Calculated properties

[rVV10] monoclinic Mo2 Se4 Te2 Zr1 (Cm, no. 8), biaxially strained by +3% in the (010) plane, cell otherwise fixed: density of states N(E) averaged over approximately EF ± 0.2 eV = 0.524 states/eV per atom, strain energy = 11.96 meV/atom, ⟨σ∥⟩ (tension positive) = 2.399 GPa
[HSE06] orthorhombic Hf1 Ni1 Si3 (Cmmm, no. 65): density of states N(E) averaged over approximately EF ± 0.2 eV = 0.148 states/eV per atom
[r2SCAN-L] tetragonal Au5 Ir3 (P4/mmm, no. 123), lattice fixed to that of Ir3Rh5: density of states N(E) averaged over approximately EF ± 0.2 eV = 1.095 states/eV per atom
[r2SCAN] hexagonal Ni3 Sn1 (P63/mmc, no. 194), uniaxial strain ∥ [0001]: +2%: density of states N(E) averaged over approximately EF ± 0.2 eV = 0.610 states/eV per atom, strain energy = 3.897 meV/atom, uniaxial stress (tension positive) = 4.963 GPa
[PBEsol] trigonal Mg2 Sn1 Y3 (P-3m1, no. 164), lattice fixed to that of Mg2Y3Al: density of states N(E) averaged over approximately EF ± 0.2 eV = 0.736 states/eV per atom, modulus of rigidity (Hill average) = 30.47 GPa, E_VRH = 78.22 GPa, elastic stiffness coefficient c11 = 121.7 GPa, elastic stiffness coefficient c12 = 38.76 GPa, elastic stiffness coefficient c13 = 21.59 GPa
[PBEsol] In3O (P6322): density of states N(E) averaged over approximately EF ± 0.2 eV = 0.229 states/eV per atom
[vdW-DF2] Sr2Cu3O5 (Cmmm): density of states N(E) averaged over approximately EF ± 0.2 eV = 0.315 states/eV per atom
[HSE06+D3(BJ)] 1T-HfTe2 (P-3m1), +2.4% shear strain between [11-20] and [0001]: density of states N(E) averaged over approximately EF ± 0.2 eV = 0.085 states/eV per atom
[PBEsol] tetragonal Co4 Ge5 Nb1 (P4/mmm, no. 123): density of states N(E) averaged over approximately EF ± 0.2 eV = 0.799 states/eV per atom, spin polarization near the Fermi level = -35.60 %, max. atomic spin moment ms = 0.752 μ_B
[r2SCAN+D3(BJ)] tetragonal Cu3 N1 S4 (I-42m, no. 121), lattice fixed to that of Cu3BS4: density of states N(E) averaged over approximately EF ± 0.2 eV = 0.281 states/eV per atom
[LDA] monoclinic Bi2 Ru1 (C2/m, no. 12): density of states N(E) averaged over approximately EF ± 0.2 eV = 0.627 states/eV per atom
[r2SCAN+D3(BJ)] CuSnS3 (R-3): density of states N(E) averaged over approximately EF ± 0.2 eV = 0.647 states/eV per atom